First-principles data

Si(100)-(2×1), with one H on each dimer atom, etch step (*Si)2(*SiH)SiF + HCl(g) → (*Si)(*SiH)SiClF + *SiH (HCl breaking the Si-Si back bond), 1.18 nm² cell | RPBE//r2SCAN+rVV10 (remark: not checked against measurements) | ΔE_ads before reaction (negative if bound) 0.10 eV | reaction energy from the separated reactants to the product 0.10 eV
(001)-oriented tetragonal SrTiO3 with a clean TiO2-terminated surface, etch step CH3F(g) → CH3 (on 1 O) + F (on 1 Ti) (CH3F breaking its C-F bond), 1.21 nm² cell | RPBE//r2SCAN+rVV10 (remark: not checked against measurements) | ΔE_ads before reaction (negative if bound) -0.07 eV | reaction energy from the separated reactants to the product -0.97 eV
4H-SiC(0001) with hydrogen surface termination, reaction NH2(g) + H* → NH3(g) (abstraction by a radical) at a surface Si atom, 0.98 nm² cell | rev-vdW-DF2//r2SCAN+rVV10 (remark: not checked against measurements) | ΔE_ads of the pre-reaction complex (negative when bound) -0.15 eV | reaction energy from separated reactants to separated products -1.02 eV | energy of the adsorbed products relative to the separated reactants, prior to desorption -1.16 eV | energy cost of releasing the product molecule from the surface into the gas phase 0.14 eV
β-Si3N4(0001) passivated by 6.0 NH2 and 6.0 NH per nm², etch step (*N)2SiF2 + H(g) → (*N)SiF2• + *NH (H• breaking the Si-N back bond, from the N side; once the site has reacted with 1 HF; the site also has a dative bond to *NH2), 1.50 nm² cell | RPBE//r2SCAN+rVV10 (remark: not checked against measurements) | ΔE_ads before reaction (negative if bound) 0.22 eV | ΔE_rxn (separated reactants → product, most favourable site found) -0.69 eV
OH-terminated SiO2(101) (α-cristobalite, single silanols, 4.9 OH nm⁻²), etch step (*O)2TiF2 + HCl(g) → (*O)TiClF2 + *OH (HCl breaking the Ti-O back bond; once the site has reacted with 1 HF; Ti in place of the reacting Si atom; the site also has a dative bond to *OH), 1.63 nm² cell | HSE06-D3(BJ)//r2SCAN+rVV10 (remark: not checked against measurements) | ΔE_ads prior to reaction (< 0 when bound) -0.34 eV | reaction energy from separated reactants to product -0.04 eV
amorphous-phase Al2O3, θ(F) = 7.2 nm⁻², ligand transfer F* + Si(CH3)4 → CH3* + SiF(CH3)3, which hands CH3 to a top Al atom (originally bonded to 2 O and 2 F), 1.11 nm² cell | r2SCAN+rVV10 (remark: not checked against measurements; one patch of a glass that a learned potential made; the surface is metastable, as it has a lower form) | ΔE_ads before reaction (negative if bound) -0.52 eV | ΔE_rxn (separated reactants → adsorbed products, before desorption) -0.09 eV | energy of the separated products relative to the separated reactants, in the most stable surface configuration found 0.21 eV
otherwise bare Ge(001)-2×1 surface with a full top layer of Si atoms, reaction AsH3(g) → AsH2* + H* (dissociative adsorption) at the two atoms of one dimer (bare Si and bare Si), 2.56 nm² cell | HSE06-D3(BJ)//r2SCAN+rVV10 (remark: not checked against measurements) | adsorption energy of the reactant before it reacts (negative values mean binding) -1.14 eV | reaction energy relative to the separated reactants -2.59 eV
hydroxylated (010) surface of β-Ga2O3 with terminal and bridging OH densities of 5.8 and 5.8 nm⁻², respectively, reaction O-ZnEt* + H2O → O-Zn(OH)* + C2H6 (co-reactant's ligand exchange; following O-H* + ZnEt2 → O-ZnEt* + C2H6; the grafted Zn is bonded to one O and two OH of the surface), 1.37 nm² cell | r2SCAN+rVV10 (remark: not checked against measurements) | adsorption energy of the reactant before it reacts (negative values mean binding) -0.93 eV | reaction energy from separated reactants to separated products -1.16 eV | ΔE_rxn from the separated reactants to the separated products, at the most favourable site found -1.26 eV | ΔE_rxn from the separated reactants to the adsorbed products, prior to desorption -1.41 eV | E_des (product) 0.24 eV
Ge(110) with H termination away from the reaction site, reaction NH3(g) → NH2* + H* (dissociative adsorption) at two bonded surface atoms (bare Ge and bare Ge), 1.36 nm² cell | rev-vdW-DF2//r2SCAN+rVV10 (remark: not checked against measurements) | adsorption energy of the reactant before it reacts (negative values mean binding) -1.02 eV | reaction energy relative to the separated reactants -0.80 eV
fluorinated bixbyite In2O3(111), with 3.4 F per nm², ligand transfer F* + BCl3 → Cl* + BFCl2, which hands Cl to a top In atom (originally bonded to 3 O and 3 F), 1.78 nm² cell | rev-vdW-DF2//r2SCAN+rVV10 (remark: not checked against measurements) | ΔE_ads before reaction (negative if bound) -1.47 eV | reaction energy from the separated reactants to the separated products -0.92 eV | ΔE_rxn (separated reactants → adsorbed products, before desorption) -1.07 eV | reaction energy of the product desorption step 0.15 eV
clean Si0.25Ge0.75(001)-(2×1), reaction SiH2Cl2(g) → SiHCl2* + H* (dissociative adsorption) at the two atoms of one dimer (bare Si and bare Si), 2.51 nm² cell | RPBE//r2SCAN+rVV10 (remark: not checked against measurements; one random arrangement of the alloy) | adsorption energy of the reactant before it reacts (negative values mean binding) 0.30 eV | reaction energy relative to the separated reactants -1.57 eV
bare a-HfO2, etch step HF(g) → F (on 1 Hf) + H (on 1 O) (HF splitting its H-F bond, starting over Hf and O), 1.19 nm² cell | RPBE//r2SCAN+rVV10 (remark: not checked against measurements; one patch of a glass that a learned potential made) | ΔE_ads before reaction (negative if bound) -0.04 eV | reaction energy from the separated reactants to the product -1.76 eV